DFT results

RPBE//rev-vdW-DF2 predicts that adsorbed HfBr reacting with adsorbed H to give adsorbed Hf and adsorbed HBr on Si-terminated HfSi(210) (axes b < c < a) (remark: this method puts whole depositions too far uphill) has a reaction energy (each species adsorbed separately) of 2.35 eV.